* C15 LaNi2 [Fd-3m]: PBEsol mean density of states in a window of roughly ±0.2 eV centred on E_F 0.593 states/eV per atom
* FeC2N2S2 [C2/m], +1.5% uniaxial strain along [100], other dimensions held: rVV10 (remark: not the ground state) magnetic moment 0.57 μB per atom
* ZnAlPSe [#160]: LAK computed electronic band gap 2.85 eV
* ordered Hf0.5Zr0.25Ti0.25SSe [#1]: LDA mean atomic volume 21.4 Å³/atom